First-principles data

According to GGA-PBEsol, FeSeS (P21/c) has an arithmetic mean of the Voigt and Reuss shear moduli of 118.5 GPa, a Hill-averaged Young's modulus of 282.8 GPa, a Poisson's ratio (Hill) of 0.193, a speed of sound (longitudinal, polycrystalline) of 6.973 km/s and a S-wave velocity of the polycrystalline material of 4.301 km/s. At the PET-OMat-S (machine-learned potential) level, Ga3Pt2FeU3 (P-6) shows an arithmetic mean of the Voigt and Reuss shear moduli of 53.45 GPa, a Hill-averaged Young's modulus of 140.1 GPa, a maximum phonon frequency at Γ (simulation cell) of 215.8 1/cm, an excess enthalpy over a mechanical mixture of P-62m UPtGa and P-62m UFeGa of -26.12 meV per atom, a Poisson's ratio (Hill) of 0.311 and a speed of sound (longitudinal, polycrystalline) of 3.769 km/s. According to GGA-PBEsol, GaAuTe3 (P-1) has an arithmetic mean of the Voigt and Reuss shear moduli of 10.42 GPa, a Hill-averaged Young's modulus of 26.78 GPa, a Poisson's ratio (Hill) of 0.286, a speed of sound (longitudinal, polycrystalline) of 2.155 km/s, a S-wave velocity of the polycrystalline material of 1.180 km/s and a Debye temperature derived from elastic moduli of 127.7 K. According to PET-MAD-S 1.6+D3(BJ) (machine-learned potential), ordered Ga0.125Al0.875P0.5As0.5 (Cm) has an arithmetic mean of the Voigt and Reuss shear moduli of 43.98 GPa, a Hill-averaged Young's modulus of 110.5 GPa, a Poisson's ratio (Hill) of 0.256 and a Vickers hardness HV from an empirical formula of 6.640 GPa. At the PET-OMat-S (machine-learned potential) level, BiMgSr2P (Cmc21) shows an arithmetic mean of the Voigt and Reuss shear moduli of 22.63 GPa, a Hill-averaged Young's modulus of 55.78 GPa, a maximum phonon frequency at Γ (simulation cell) of 264.0 1/cm, an excess enthalpy over a mechanical mixture of Cmc21 Sr2MgBi2 and Cmc21 Sr2MgP2 of 11.85 meV per atom, a Poisson's ratio (Hill) of 0.232 and a speed of sound (longitudinal, polycrystalline) of 3.743 km/s. At the PET-OMAD-S (machine-learned potential) level, WTa7 (P-4m2) shows an arithmetic mean of the Voigt and Reuss shear moduli of 65.89 GPa, a Hill-averaged Young's modulus of 177.7 GPa, a maximum phonon frequency at Γ (simulation cell) of 220.8 1/cm, an enthalpy of mixing ΔH_mix with respect to pure Pm-3n tungsten and Pm-3n tantalum of -2.769 meV per atom, a Poisson's ratio (Hill) of 0.348 and a speed of sound (longitudinal, polycrystalline) of 4.081 km/s. According to SevenNet-0 (machine-learned potential), ordered LaFeSi0.75Ge1.25 (Cm) has an arithmetic mean of the Voigt and Reuss shear moduli of 27.72 GPa, a Hill-averaged Young's modulus of 75.17 GPa, a maximum phonon frequency at Γ (simulation cell) of 349.3 1/cm, an excess enthalpy over a mechanical mixture of P21/m LaFeSi2 and P21/m LaFeGe2 of -7.323 meV per atom, a Poisson's ratio (Hill) of 0.356 and a speed of sound (longitudinal, polycrystalline) of 4.301 km/s. At the MACE-MPA-0 (machine-learned potential) level, PdIrBaO6 (P312) shows an arithmetic mean of the Voigt and Reuss shear moduli of 27.41 GPa, a Hill-averaged Young's modulus of 74.23 GPa, a single-crystal elastic constant C11 of 142.7 GPa, a single-crystal elastic constant C12 of 80.94 GPa, a single-crystal elastic constant C13 of 55.94 GPa and a single-crystal elastic constant C33 of 107.9 GPa.